Calculated properties

Compound & Symmetry & Method & ΔEf [eV per atom] \\
\hline
CrWCN & Pmm2 & DFT-PBEsol & -0.4 \\